Compound	Symmetry	Case	Method	Remark	Isotropic hyperfine interaction with the ²⁹Si nucleus [MHz]	²⁹Si dipolar hyperfine coupling T (A∥ = a_iso + 2T) [MHz]
silicon	-	substitutional Au impurity next to a substitutional Al impurity (AuSi–AlSi), charge +1, spin 1/2, about Cs symmetry, nucleus: Si with 4 Si at 2.33 to 2.36 Å, 6.17 Å from the atom with the most spin, mean of 2 alike	r²SCAN on HSE06 geometries	the isotropic part lacks core polarization	-10.0	-3.81
beta-silicon nitride	-	vacancy on the N sublattice next to a substitutional C impurity at the N site (VN–CN), charge +1, spin 1/2, on the N site with 3 Si at a mean 1.74 Å and the N site with 3 Si at a mean 1.74 Å, about C1 symmetry, nucleus: Si with 2 N at 1.74 Å and 1 C at 1.85 Å, 1.85 Å from the atom with the most spin	hybrid DFT (HSE06)	this charge is never the stable one; the isotropic part lacks core polarization	34.3	1.16
4H-SiC	P63mc	F on C's site next to a vacancy of Si, 4H polytype, charge -2, spin 1/2, on the hexagonal site of Si and the quasi-cubic site of C, about C1 symmetry, nucleus: Si with 4 C at 1.84 to 1.89 Å, 1.84 Å from the atom with the most spin	DD-PBE0 on HSE06 geometries	the isotropic part lacks core polarization	28.3	0.68
disilicon dinitride oxide	#36	vacancy on the O sublattice (VO), charge -1, spin 1/2, about C1 symmetry, nucleus: Si with 1 O at 1.64 Å and 3 N at 1.72 to 1.74 Å, 3.18 Å from the atom with the most spin	DD-PBE0 on HSE06 geometries	the isotropic part lacks core polarization	-57.9	-2.16
alpha-quartz SiO2	P3221	Cu on Si's site, charge -1, spin 1, about C2 symmetry, nucleus: Si with 4 O at 1.60 to 1.62 Å, 5.91 Å from the atom with the most spin, mean of 2 alike	hybrid DFT (HSE06)	the isotropic part lacks core polarization	-0.66	-0.15